Q: What does PET-OMAD-S (machine-learned potential) give for the neutral point defect V$_{Y}$ in tetragonal Y$_2$Sc$_2$CSb$_2$ (I4/mmm) (35-atom cell, chemical potentials of the pure elements)?
A: The E$_f$ is 2.29 eV.

Q: What does DFT (PBEsol) give for a neutral Al-on-In antisite in BeInAlSe4 (I-4) (56-atom cell, from the pure elements)?
A: The E$_f$ is -0.74 eV.

Q: What does PET-OMat-S (machine-learned potential) give for a neutral Sb vacancy in InGaAl2Sb4 (P-42m) (32-atom cell, from the pure elements)?
A: The E$_f$ is 0.47 eV.

Q: What does r2SCAN meta-GGA give for the neutral point defect V$_{Cu}$ (site 3 of 3) in orthorhombic Pd$_3$Cu$_5$ (Cmmm) (32-site supercell, μ_Pd at the Pd-rich limit)?
A: The E$_f$ is 1.05 eV.

Q: What does HSE06 hybrid DFT give for the neutral point defect Vac$_{C}$ in rhombohedral V$_2$CS (R$\bar{3}$m) (28-atom cell, chemical potentials of the pure elements) (remark: doubtful: it includes the strain energy of another functional's geometry)?
A: The E$_f$ is 1.61 eV.

Task: estimate the DFT-LDA result for the neutral point defect V$_{Mg}$ (site 1 of 2) in monoclinic MgZnSiO$_4$ (C2/m) (28-atom cell, chemical potentials of the pure elements) (remark: doubtful: it includes the strain energy of another functional's geometry).
Answer: E$_f$ 9.02 eV

Task: estimate the LAK result for the neutral point defect Li$_{W}$ in tetragonal FrLiWO$_4$ (I$\bar{4}$) (28-atom cell, chemical potentials of the pure elements) (remark: doubtful: it includes the strain energy of another functional's geometry).
Answer: E$_f$ 13.89 eV

Q: What does PET-OMat-S (machine-learned potential) give for a neutral Al vacancy in MoCo2Al (P4/mmm) (32-atom cell, from the pure elements)?
A: The E$_f$ is 2.96 eV.

Task: estimate the HSE06 hybrid DFT result for the neutral point defect V$_{Mo}$ (site 3 of 4) in monoclinic Zr$_4$Mo$_4$CN$_7$ (Pm) (32-atom cell, chemical potentials of the pure elements) (remark: doubtful: it includes the strain energy of another functional's geometry).
Answer: E$_f$ 1.07 eV

Task: estimate the r2SCAN meta-GGA result for the neutral point defect Te$_{Pb}$ (site 1 of 5) in monoclinic Pb$_4$Se$_3$Te (C2/m) (32-atom cell, chemical potentials of the pure elements).
Answer: E$_f$ 2.20 eV

Q: What does r2SCAN meta-GGA give for the neutral point defect V$_{Ba}$ in cubic Ba$_4$Pd$_3$ (I$\bar{4}$3d) (28-site supercell, μ_Ba at the Ba-rich limit)?
A: The E$_f$ is 1.67 eV.

Q: What does OFR2 give for the neutral point defect V$_{Zr}$ in monoclinic Sr$_2$ZrTiO$_6$ (C2/m) (40-atom cell, chemical potentials of the pure elements) (remark: doubtful: it includes the strain energy of another functional's geometry)?
A: The E$_f$ is 15.66 eV.

Q: What does DFT-LDA give for a neutral O interstitial in BaSr2O (Fd-3m) (32-atom cell, from the pure elements) (remark: doubtful: it includes the strain energy of another functional's geometry)?
A: The E$_f$ is -5.84 eV.

Task: estimate the optB88-vdW result for the neutral point defect V$_{Pt}$ in tetragonal SrScPt$_2$In (I$\bar{4}$m2) (25-atom cell, chemical potentials of the pure elements) (remark: doubtful: it includes the strain energy of another functional's geometry).
Answer: E$_f$ 2.49 eV

Q: What does BEEF-vdW give for a neutral Sc-on-Pt antisite in Sc3PtC (Imma) (30-atom cell, from the pure elements) (remark: doubtful: it includes the strain energy of another functional's geometry)?
A: The E$_f$ is 3.62 eV.

Task: estimate the r2SCAN meta-GGA result for a neutral Rh vacancy in YRhGa (Pnma) (24-atom cell, from the pure elements).
Answer: E$_f$ 2.01 eV